Simulation summary

| Crystal | Symmetry | System | Method | Work function [eV] |
|---|---|---|---|---|
| (1 1 0) Ag3Ti4 surface | I4/mmm, #139 | film 4.1 angstroms in thickness | r²SCAN+rVV10 | 3.88 |
| Nb4W3Mo4 | - | (110) film, about 9 Å thick (on the ordered crystal's own axes) | DFT-HSE06 | 4.25 |